DFT results

## amorphous InGaZnO4, Ga atom (bonded to 5 O; 3.62 Å from the defect) at an O vacancy (charge +2; the missing O was bonded to 2 In, 1 Ga and 1 Zn; nearest metals In at 2.3 Å, Zn at 2.4 Å, In at 2.5 Å, Ga at 2.8 Å and Zn at 3.3 Å)
HSE06 on r2SCAN geometries results
remark: such values missed their lab check; a learned potential made the glass
C_Q(⁷¹Ga): -19.8 MHz

## amorphous multicomponent oxide with In, Ga and Zn cations in a mole ratio of 2:1:1, Ga atom (bonded to 4 O; 3.23 Å from the defect) at interstitial H (charge -1; as a hydroxyl; nearest metals Zn at 2.4 Å, Zn at 2.5 Å, In at 2.6 Å, In at 2.8 Å and In at 3.0 Å)
r2SCAN meta-GGA results
remark: such values missed their lab check; a learned potential made the glass; metals trap two of the electrons, and in HSE06 such forms are almost never as stable as charge +1
C_Q(⁷¹Ga): 18.2 MHz
asymmetry parameter of the nuclear quadrupole interaction: 0.19

## amorphous Ga2O3, Ga atom (bonded to 4 O at 1.81 to 1.90 Å), pristine, quenched model 3
r2SCAN with semicore states results
remark: such values missed their lab check; a learned potential made the glass
C_Q(⁷¹Ga): -23.2 MHz

## indium gallium oxide (amorphous, 1 In per 5 Ga), Ga atom (bonded to 4 O; 2.52 Å from the defect) at interstitial H (charge -1; as a hydroxyl; nearest metals Ga at 2.5 Å, In at 2.5 Å, Ga at 2.5 Å, Ga at 2.8 Å and In at 2.9 Å)
r2SCAN meta-GGA results
remark: such values missed their lab check; a learned potential made the glass; metals trap two of the electrons, and in HSE06 such forms are almost never as stable as charge +1
C_Q(⁷¹Ga): 3.8 MHz
asymmetry parameter of the nuclear quadrupole interaction: 0.88

## amorphous multicomponent oxide with In, Ga and Zn cations in a mole ratio of 2:2:1, Ga atom (bonded to 4 O; 2.29 Å from the defect) at interstitial H (charge +1; as a hydroxyl; nearest metals Ga at 2.3 Å, Ga at 2.3 Å, Zn at 2.4 Å, Zn at 2.5 Å and In at 2.6 Å)
HSE06 on r2SCAN geometries results
remark: such values missed their lab check; a learned potential made the glass; includes a lasting rearrangement of the glass
C_Q(⁷¹Ga): 25.4 MHz

## amorphous multicomponent oxide with In, Ga and Zn cations in a mole ratio of 1:3:2, Ga atom (bonded to 4 O; 3.19 Å from the defect) at an O vacancy (charge +2; the missing O was bonded to 1 In and 2 Ga; nearest metals Ga at 2.3 Å, In at 2.3 Å, Ga at 2.8 Å, Ga at 3.2 Å and Ga at 3.2 Å)
LAK on r2SCAN geometries results
remark: such values missed their lab check; a learned potential made the glass
C_Q(⁷¹Ga): 17.3 MHz

## amorphous In-Ga-Zn oxide (In:Ga:Zn = 3:1:1), Ga atom (with a share of the trapped electrons; neighbours O at 1.86, 1.93 and 1.95 Å; nearest metal In at 2.69 Å; 2.95 Å from the defect) at interstitial H (charge -1; as a hydroxyl; nearest metals In at 2.4 Å, In at 2.5 Å, In at 2.9 Å, Ga at 2.9 Å and Ga at 3.3 Å)
LAK on r2SCAN geometries results
remark: such values missed their lab check; a learned potential made the glass; metals trap two of the electrons, and in HSE06 such forms are almost never as stable as charge +1
C_Q(⁷¹Ga): -12.4 MHz
asymmetry parameter of the nuclear quadrupole interaction: 0.46

## indium gallium oxide (amorphous, 3 In per 1 Ga), Ga atom (bonded to 5 O; 2.39 Å from the defect) at interstitial H (charge +1; as a hydroxyl; nearest metals Ga at 2.4 Å, In at 2.5 Å, Ga at 2.5 Å, In at 2.6 Å and In at 3.3 Å)
r2SCAN meta-GGA results
remark: such values missed their lab check; a learned potential made the glass
C_Q(⁷¹Ga): 15.4 MHz
asymmetry parameter of the nuclear quadrupole interaction: 0.69

## amorphous multicomponent oxide with In, Ga and Zn cations in a mole ratio of 1:2:1, Ga atom (bonded to 5 O at 1.83 to 2.25 Å), pristine, quenched model 3
LAK on r2SCAN geometries results
remark: such values missed their lab check; a learned potential made the glass
C_Q(⁷¹Ga): -25.8 MHz

## gallium zinc oxide (amorphous, 5 Ga per 1 Zn), Ga atom (bonded to 5 O; to 4 O without the defect; 2.56 Å from the defect) at interstitial H (charge -1; as a hydroxyl; nearest metals Ga at 2.6 Å, Zn at 2.7 Å, Ga at 3.1 Å, Ga at 3.2 Å and Ga at 3.3 Å)
LAK on r2SCAN geometries results
remark: such values missed their lab check; a learned potential made the glass; metals trap two of the electrons, and in HSE06 such forms are almost never as stable as charge +1; includes a lasting rearrangement of the glass
C_Q(⁷¹Ga): 8.9 MHz

## amorphous multicomponent oxide with In, Ga and Zn cations in a mole ratio of 4:1:1, Ga atom (with a share of the trapped electrons; neighbours O at 1.84, 1.89 and 1.97 Å; nearest metal In at 2.71 Å; 2.24 Å from the defect) at an O vacancy holding one H (charge -1; as H on metal; the missing O was bonded to 2 In and 2 Ga; nearest metals Ga at 1.8 Å, Ga at 2.2 Å, In at 2.3 Å, In at 2.3 Å and Ga at 3.4 Å)
r2SCAN meta-GGA results
remark: such values missed their lab check; a learned potential made the glass; the structure isn't a minimum in HSE06; it may ionize in a larger cell; metals trap two of the electrons, and in HSE06 such forms are almost never as stable as charge +1
C_Q(⁷¹Ga): -27.6 MHz
asymmetry parameter of the nuclear quadrupole interaction: 0.61

## indium gallium oxide (amorphous, 2 In per 1 Ga), Ga atom (bonded to 4 O at 1.84 to 1.91 Å), pristine, quenched model 1
r2SCAN with semicore states results
remark: such values missed their lab check; a learned potential made the glass
C_Q(⁷¹Ga): 20.2 MHz

## amorphous In-Ga-Zn oxide (In:Ga:Zn = 1:1:2), Ga atom (bonded to 4 O at 1.81 to 1.87 Å), defect-free, quenched sample 1
LAK on r2SCAN geometries results
remark: such values missed their lab check; a learned potential made the glass
C_Q(⁷¹Ga): -10.3 MHz

## amorphous multicomponent oxide with In, Ga and Zn cations in a mole ratio of 1:3:6, Ga atom (bonded to 4 O; 3.15 Å from the defect) at an O vacancy holding one H (charge -1; as H on metal; the missing O was bonded to 1 In and 2 Zn; nearest metals Zn at 1.8 Å, In at 2.1 Å, Zn at 2.8 Å, Zn at 2.8 Å and Zn at 3.0 Å)
HSE06 on r2SCAN geometries results
remark: such values missed their lab check; a learned potential made the glass; it may ionize in a larger cell; metals trap two of the electrons, and in HSE06 such forms are almost never as stable as charge +1
C_Q(⁷¹Ga): -9.0 MHz

## amorphous multicomponent oxide with In, Ga and Zn cations in a mole ratio of 10:1:1, Ga atom (bonded to 4 O; 2.69 Å from the defect) at interstitial H (charge +1; as a hydroxyl; nearest metals In at 2.6 Å, In at 2.6 Å, Ga at 2.7 Å, In at 3.1 Å and Zn at 3.2 Å)
LAK on r2SCAN geometries results
remark: such values missed their lab check; a learned potential made the glass
C_Q(⁷¹Ga): 10.0 MHz

## indium gallium oxide (amorphous, 1 In per 1 Ga), Ga atom (bonded to 4 O at 1.82 to 1.90 Å) (the lower in coupling of 2 such), pristine, quenched model 4
r2SCAN meta-GGA results
remark: such values missed their lab check; a learned potential made the glass
C_Q(⁷¹Ga): -17.6 MHz
asymmetry parameter of the nuclear quadrupole interaction: 0.64

## amorphous multicomponent oxide with In, Ga and Zn cations in a mole ratio of 5:1:3, Ga atom (bonded to 4 O at 1.84 to 1.87 Å), pristine, quenched model 4
LAK on r2SCAN geometries results
remark: such values missed their lab check; a learned potential made the glass
C_Q(⁷¹Ga): -10.7 MHz

## amorphous multicomponent oxide with In, Ga and Zn cations in a mole ratio of 1:4:1, Ga atom (with a share of the trapped electrons; neighbours O at 1.90, 1.90 and 1.91 Å; nearest metal Ga at 2.46 Å; 1.57 Å from the defect) at an O vacancy (charge 0; the missing O was bonded to 1 In and 2 Ga; nearest metals Ga at 1.3 Å, Ga at 1.6 Å, In at 2.2 Å, In at 3.4 Å and Ga at 3.4 Å)
LAK on r2SCAN geometries results
remark: such values missed their lab check; a learned potential made the glass; the sign means little, as η is near 1
C_Q(⁷¹Ga): 19.7 MHz
asymmetry parameter of the nuclear quadrupole interaction: 0.92

## amorphous multicomponent oxide with In, Ga and Zn cations in a mole ratio of 1:1:4, Ga atom (bonded to 4 O; 3.10 Å from the defect) at an O vacancy holding two H (charge 0; as two H on metals; the missing O was bonded to 2 Ga and 1 Zn; nearest metals Zn at 1.9 Å, Ga at 1.9 Å, Ga at 2.1 Å, Ga at 3.0 Å and Ga at 3.1 Å)
HSE06 on r2SCAN geometries results
remark: such values missed their lab check; a learned potential made the glass; includes a lasting rearrangement of the glass; the sign means little, as η is near 1
C_Q(⁷¹Ga): -6.5 MHz

## amorphous In-Ga-Zn oxide (In:Ga:Zn = 2:1:2), Ga atom (bonded to 4 O at 1.83 to 1.92 Å), defect-free, quenched sample 3
r2SCAN meta-GGA results
remark: such values missed their lab check; a learned potential made the glass; the sign means little, as η is near 1
C_Q(⁷¹Ga): 15.5 MHz
asymmetry parameter of the nuclear quadrupole interaction: 0.97